formula	symmetry	system	theory	remark	result
AlInV4C2(11-20) surface	P-6m2	4.4 Å film	HSEsol	-	calculated E_gap 0.0 eV
ZnCd4Se2Te3(11-20) surface	R3m	6.6 Å film	r²SCAN	-	CBM depth below vacuum 3.8 eV
AlRh2Ta	I4/mmm	neutral Al_Rh center, 32-atom cell	SCAN	-	DOS within ~0.4 eV of EF 0.493 states/eV per atom
Ga2Ni8Sb	C2/m	-	HSE	-	DOS within ~0.4 eV of EF 0.495 states/eV per atom
Ni2CoRuSi8	I4/mmm	neutral Ni_Si center (site 2 of 2), 24-atom cell	mBEEF	-	DOS within ~0.4 eV of EF 0.365 states/eV per atom
Pd5PtLa8	I-4	neutral v_La center (next to 2 Pd and 1 Pt), 28-atom cell, from the pure elements	r²SCAN	-	energy of formation 1.9 eV
NiBiF5	C2/c	O substituting for F (site 1 of 3), 1 in 20	PBEsol+DMFT	not the ground state	maximum long-time d-shell magnetic moment in the paramagnetic phase 1.928 μ_B; maximum equal-time d-shell moment 1.946 μ_B
InSb2Te4	-	neutral Te_In center in a sheet, 28-atom cell	sX-LDA	-	electron work function 4.9 eV
RhW3B3	Cmcm	C_B center (next to 2 B), 1 in 18	GGA-PBEsol	-	substitutional energy 2.3 eV
Ag3Mg4Ge(11-20) surface	R-3m	11.6 Å film	SevenNet-l3i5 (machine-learned potential)	-	surface energy γ 0.6 J/m²
AgAlO2	Pna21	(100) surface, 8.0 Å film	DFT-LDA	-	E_vac − E_VBM 5.8 eV
NbCl3Br	C2/m	-	TASK	-	calculated widest gap in the density of states around EF 1.496 eV; calculated ε(lowest unoccupied) − ε(highest occupied) 1.496 eV
pyrite-type palladium pernitride	-	Cr_Pd center, 1 in 16	MS-B86bl	doubtful: the moment doesn't fit the electron count, so bands are partly filled on this k-mesh	M_tot per cell 3.385 μ_B; largest local magnetic moment (spin contribution) 3.119 μ_B
bismuth oxide(010) surface	Pbcn	5.2 Å film	MACE-MPA-0 (machine-learned potential)	-	surface energy γ 0.3 J/m²
Ag3MgCa2	P-3m1	-	r²SCAN	-	atomic volume 23 Å³ per atom
Ca2SCl2	R-3m	freestanding sheet, 3 layers	rev-vdW-DF2	-	CBM depth below vacuum 3.6 eV
Ga4Cu4Sr	I4/m	-	GGA-PBEsol	-	ΔEf -0.2 eV per atom
CaSc4Pd5	P4/mmm	(110) surface, 7.0 Å film	r2SCAN+D3(BJ)-ATM	-	surface energy γ 1.4 J/m²
Cd3MgS2Se2(11-20) surface	R3m	6.3 Å film	GGA-PBEsol	-	calculated lowest direct band-gap energy E_dir 1.856 eV
RhTe6Br3	R-3c	Se_Te center, 4.17% Se	vdW-DF-cx	-	calculated widest gap in the density of states around EF 1.058 eV; calculated ε(lowest unoccupied) − ε(highest occupied) 1.058 eV
InZn2Ba4(10-11) surface	R-3m	4.9 Å film	HSE	-	DOS within ~0.2 eV of EF 1.042 states/eV per atom
SbSe2	C2/m	freestanding sheet, 4 layers	TASK	-	CBM depth below vacuum 3.4 eV
Cu4Mg2Ca	-	(100)-oriented film, about 8 Å thick (on the ordered crystal's own axes)	optB88-vdW	-	electron work function 3.6 eV
ScPt4Au	F-43m	-	r²SCAN	-	B0 203 GPa
FeZrSb(10-10) surface	P6_3mc	11.2 Å film	HSE	-	DOS within ~0.2 eV of EF 0.311 states/eV per atom; spin polarization P close to the Fermi level -18.56 %; largest local magnetic moment (spin contribution) 3.129 μ_B
ZnLa3O6	Cmc2_1	Al_Zn center, 1 in 4	PET-OMAD-S (machine-learned potential)	-	substitutional energy -6.4 eV
Sn2AlY	P4/mmm	neutral Y_Al center, 32-atom cell	AM05	-	DOS within ~0.4 eV of EF 0.482 states/eV per atom
ZnCoIr2(100) surface	I-4m2	9.2 Å film	r²SCAN	-	electron work function 5.1 eV
Mo4W3Nb4	-	(110)-oriented film, about 9 Å thick (on the ordered crystal's own axes)	GGA-PBEsol	-	electron work function 4.3 eV
Pb8S7Se	Cmmm	Cl_S center (site 2 of 3), 1 in 14	optB88-vdW	-	calculated widest gap in the density of states around EF 0.372 eV; calculated ε(lowest unoccupied) − ε(highest occupied) 0.000 eV
Au2SrBaAs2	I-4m2	-	optPBE-vdW	-	calculated E_gap 0.0 eV
CoAu2Zn5	I4/mmm	-	GGA-PBEsol	without LO-TO splitting	top zone-centre optical mode 213 cm⁻¹